* O vacancy with added H near the interface of La-doped HfO2/SiO2 on Si(001), 0.2 Å into the amorphous HfO2 from interface 2, the first interface of SiO2 with HfO2: r2SCAN (remark: one site in one model; the passivant doesn't stay bonded at the defect; includes a wider rearrangement of the stack; its depth differs with its charge; the same calculation in HSE06 missed its lab check) ε(+3/+1) − E$_{VBM}$, Si 0.28 eV
* Si4O5N2 on Si(001), Si dangling bond (backed by three Si, a model of the Pb1 centre) with B in place of the Si near the interface, 1.1 Å into the Si from interface 2: r2SCAN (remark: one site in one model; one charge is only metastable; the same calculation in HSE06 missed its lab check) ε(0/-1) − E$_{VBM}$, Si 0.82 eV
* a Si dangling bond (backed by three O) with added S near the interface of SiO2 on Si(001), 3.1 Å into the amorphous SiO2 from interface 1: HSE06 (remark: one site in one model; a lower structure may be missing; this method missed its lab check) ε(0/-1) − E$_{VBM}$, Si 0.10 eV
* V_N near the Si$_2$N$_2$O/Si(001) interface, 4.6 Å into the amorphous Si2N2O from interface 2, at a site bonded to 3 Si: TASK (remark: one site in one model; one charge is only metastable; the same calculation in HSE06 missed its lab check) ε(+1/0) − E$_{VBM}$, Si 1.60 eV, ε(+1/-1) − E$_{VBM}$, Si 1.20 eV
* oxygen vacancy with added hydrogen near the interface between HfO$_2$ and (001) silicon, 0.3 Å into the amorphous HfO2 from interface 1, the upper (001) face of Si against HfO2: TASK (remark: one site in one model; a metastable level in HSE06; the passivant doesn't stay bonded at the defect; the defect moves or rebonds away from this site; its depth differs with its charge; the same calculation in HSE06 missed its lab check) ε(+2/+1) − E$_{VBM}$, Si 0.12 eV
* O vacancy with added 2 H near the interface of Al2O3 on Si(001), 0.2 Å into the amorphous Al2O3 from interface 1, the upper (001) face of Si against Al2O3: r2SCAN (remark: one site in one model; one charge is only metastable; the passivant doesn't stay bonded at the defect; includes a wider rearrangement of the stack; its depth differs with its charge; the same calculation in HSE06 missed its lab check) ε(+2/0) − E$_{VBM}$, Si -0.18 eV
* V_N near the Si$_3$N$_4$/Si(111) interface, 3.6 Å into the amorphous Si3N4 from interface 2, at a site bonded to 3 Si: HSE06 (remark: one site in one model; one charge is only metastable; the glass itself may hold the carrier; includes a wider rearrangement of the stack; its rebonding leaves an atom further out short of a bond; not converged with the cell's size; this method missed its lab check) ε(+3/+1) − E$_{VBM}$, Si -0.14 eV, (+3/+1) charge transition level below the CBM of Si 1.27 eV, E(+3/+1) − E$_V$, with E$_V$ of amorphous Si$_3$N$_4$ 1.19 eV, E$_{CBM}$(a-Si$_3$N$_4$) − ε(+3/+1) 3.26 eV, ε(+1/-1) − E$_{VBM}$, Si 1.21 eV, (+1/-1) charge transition level below the CBM of Si -0.09 eV
* interstitial H near the interface of Hf$_{0.5}$Zr$_{0.5}$O$_2$/SiO$_2$ on Si(001), 4.8 Å into the amorphous Hf0.5Zr0.5O2 from interface 2, the first interface of SiO2 with Hf0.5Zr0.5O2, bonded to 1 O at charge +1, bonded to 1 Hf + 2 Zr at charge -1: r2SCAN (remark: one site in one model; one charge is only metastable; the same calculation in HSE06 missed its lab check) ε(+1/-1) − E$_{VBM}$, Si -0.05 eV